HSE06 run on ferroelectric orthorhombic HfO2, complex formed by a Si dopant on a Hf site and a Sc dopant on a Hf site, charge -2, spin 1/2, about C1 symmetry, nucleus: O with 1 Si at 1.70 Å and 2 Hf at 2.09 to 2.24 Å, 1.7 Å from the atom with the most spin (remark: the electron may be partly the host's own) finished: ¹⁷O A-tensor eigenvalue of smallest magnitude = -32.0 MHz, ¹⁷O HFC principal value Aii (second largest in magnitude) = -32.4 MHz, ¹⁷O principal hyperfine coupling constant (largest in magnitude) = -51.8 MHz, core contribution to the ¹⁷O Fermi contact term = 4.39 MHz
HSE06 run on monoclinic ZrO2, complex formed by a Si dopant on a Zr site and a N dopant on an O site, charge +2, spin 1/2, on the O site with 3 Zr at a mean 2.09 Å, about C1 symmetry, nucleus: O with 1 Si at 1.71 Å and 2 Zr at 2.16 to 2.21 Å, 2.38 Å from the atom with the most spin finished: ¹⁷O A-tensor eigenvalue of smallest magnitude = -16.4 MHz, ¹⁷O HFC principal value Aii (second largest in magnitude) = -16.9 MHz, ¹⁷O principal hyperfine coupling constant (largest in magnitude) = -36.9 MHz, core contribution to the ¹⁷O Fermi contact term = 5.02 MHz
HSE06 run on HfZrO4 in Pc, no. 7, complex formed by a Sr dopant on a Hf site and a Mg dopant on a Hf site, polar orthorhombic phase, Hf and Zr in alternate (001) planes, charge -1, spin 1/2, about C1 symmetry, nucleus: O with 2 Zr at 2.11 to 2.22 Å, 1 Hf at 2.18 Å, 1 Mg at 2.24 Å and 1 O at 2.40 Å, 3.14 Å from the atom with the most spin (remark: this charge is never the stable one) finished: ¹⁷O A-tensor eigenvalue of smallest magnitude = -5.64 MHz, ¹⁷O HFC principal value Aii (second largest in magnitude) = -5.79 MHz, ¹⁷O principal hyperfine coupling constant (largest in magnitude) = -39.9 MHz, core contribution to the ¹⁷O Fermi contact term = 9.40 MHz
HSE06 run on theta-Al2O3 in C2/m, no. 12, complex formed by the H interstitial and a Mg dopant on an Al site, charge +1, spin 1/2, on the Al site with 6 O at a mean 1.93 Å, about C1 symmetry, nucleus: O with 2 Al at 1.73 Å and 1 Mg at 1.94 Å, 2.82 Å from the atom with the most spin (remark: HSE06, which gave the structure, may spread the hole too far) finished: ¹⁷O A-tensor eigenvalue of smallest magnitude = 0.45 MHz, ¹⁷O HFC principal value Aii (second largest in magnitude) = 0.52 MHz, ¹⁷O principal hyperfine coupling constant (largest in magnitude) = -15.3 MHz, core contribution to the ¹⁷O Fermi contact term = 4.12 MHz